formula; space group; theory; adsorption energy of CO by HSE06 [eV]
tetragonal ScTbCl₆(110); P4₂nm, No. 102; the study of adsorption in HSE06 (starting from r²SCAN+rVV10's structures); -0.49
tetragonal ZnCuAgI₄(001); I4̄, No. 82; the study of adsorption in HSE06 (starting from r²SCAN's structures); -0.60